DFT results

Q: What does rev-vdW-DF2 give for an ordered monolayer of the sulfonic acid C18H38O3S (R-SO3H → RSO3* + ½ H2, R = octadecyl) on unmodified cobalt (0001) (coverage 4.76 molecules nm⁻², 1 per surface cell)?
A: The number of gauche bonds in the tails is 0 per cell, the mean number of bonds to the surface is 2 per molecule and the mean bond length from the molecule's O to the surface's Co is 2.07 Å.

Q: What does rev-vdW-DF2 give for an ordered monolayer of the alcohol C18H38O (R-OH → RO* + ½ H2, R = octadecyl) on unmodified tungsten (110) (coverage 3.54 molecules nm⁻², 1 per surface cell)?
A: The number of gauche bonds in the tails is 0 per cell, the mean number of bonds to the surface is 3 per molecule and the mean bond length from the molecule's O to the surface's W is 2.20 Å.

Q: What does rev-vdW-DF2 give for an ordered monolayer of the carboxylic acid C19H38O2 (R-COOH → RCOO* + H*, R = octadecyl, H* on a surface anion) on pristine (001) facet of monoclinic-phase HfO2 (coverage 2.53 molecules nm⁻², 2 per surface cell) (remark: includes a rearrangement of the surface)?
A: The number of gauche bonds in the tails is 0 per cell, the mean number of bonds to the surface is 2.5 per molecule and the mean bond length from the molecule's O to the surface's Hf is 2.25 Å.

Task: estimate the rev-vdW-DF2 result for an ordered monolayer of the thiol C11H22S (R-SH → RS* + ½ H2, R = undec-10-enyl) on unmodified ruthenium (0001) (coverage 3.97 molecules nm⁻², 1 per surface cell).
Answer: number of gauche bonds in the tails 0 per cell, mean number of bonds to the surface 3 per molecule and mean bond length from the molecule's S to the surface's Ru 2.32 Å

Q: What does rev-vdW-DF2 give for an ordered monolayer of the amine C18H39N (R-NH2 → RNH2*, R = octadecyl) on bare Cu(111) (5.21 molecules per nm², 2 per cell)?
A: The number of gauche bonds in the tails is 0 per cell, the mean number of bonds to the surface is 1 per molecule and the mean bond length from the molecule's N to the surface's Cu is 2.23 Å.

Q: What does rev-vdW-DF2 give for an ordered monolayer of the phosphonic acid C4H11O3P (R-PO(OH)2 → RPO3* + H2, R = butyl) on unmodified molybdenum (110) (coverage 4.09 molecules nm⁻², 2 per surface cell)?
A: The number of gauche bonds in the tails is 0 per cell, the mean number of bonds to the surface is 3.5 per molecule and the mean bond length from the molecule's O to the surface's Mo is 2.13 Å.

Q: What does rev-vdW-DF2 give for an ordered monolayer of the sulfonic acid C8H18O3S (R-SO3H → RSO3* + H*, R = octyl, H* on a surface anion) on bare α-Al2O3(0001) (5.11 molecules per nm², 1 per cell)?
A: The number of gauche bonds in the tails is 0 per cell, the mean number of bonds to the surface is 2 per molecule and the mean bond length from the molecule's O to the surface's Al is 1.99 Å.

Task: estimate the rev-vdW-DF2 result for an ordered monolayer of the phosphonic acid C18H39O3P (R-PO(OH)2 → RPO3H* + H*, R = octadecyl, H* on a surface anion) on bare Cu2O(111) (4.84 molecules per nm², 3 per cell) (remark: a non-stoichiometric surface may be more stable; not every molecule is bonded to the surface; protons moved, so the layer isn't quite the equation's product; includes a rearrangement of the surface).
Answer: number of gauche bonds in the tails 0 per cell, mean number of bonds to the surface 0.67 per molecule and mean bond length from the molecule's O to the surface's Cu 1.89 Å

Task: estimate the rev-vdW-DF2 result for an ordered monolayer of the amine C18H39N (R-NH2 → RNH2*, R = octadecyl) on bare monoclinic WO3(001) (1.84 molecules per nm², 1 per cell).
Answer: number of gauche bonds in the tails 0 per cell, mean number of bonds to the surface 1 per molecule and bond length from the molecule's N to the surface's W 2.36 Å

Task: estimate the rev-vdW-DF2 result for an ordered monolayer of the phosphonic acid C11H25O3P (R-PO(OH)2 → RPO3H* + H*, R = undecyl, H* on a surface anion) on bare anatase TiO2(101) (3.45 molecules per nm², 2 per cell).
Answer: number of gauche bonds in the tails 0 per cell, mean number of bonds to the surface 1.5 per molecule and mean bond length from the molecule's O to the surface's Ti 2.00 Å

Task: estimate the rev-vdW-DF2 result for an ordered monolayer of the aminosilane C15H35NSi (O-H* + R-SiMe2(NMe2) → O-SiMe2R* + HNMe2, R = undecyl) on α-quartz SiO2(0001) slab with a geminal hydroxyl coverage of 9.7 OH/nm² (coverage 1.95 molecules nm⁻², 2 per surface cell).
Answer: number of gauche bonds in the tails 0 per cell, mean number of bonds to the surface 1 per molecule and mean bond length from the molecule's Si to the surface's O 1.71 Å

Task: estimate the rev-vdW-DF2 result for an ordered monolayer of the phosphonic acid C4H11O3P (R-PO(OH)2 → RPO3H* + ½ H2, R = butyl) on pristine TiN(100) (coverage 4.48 molecules nm⁻², 2 per surface cell).
Answer: number of gauche bonds in the tails 0 per cell, mean number of bonds to the surface 2 per molecule and mean bond length from the molecule's O to the surface's Ti 2.07 Å